Ga6In3Mg6Tl in C2
functional: r2SCAN
remark: doubtful: it includes the strain energy of another functional's geometry
energy of mixing from Mg3In2Ga3 and Mg3Tl2Ga3 in the Immm structure: 2.835 meV/atom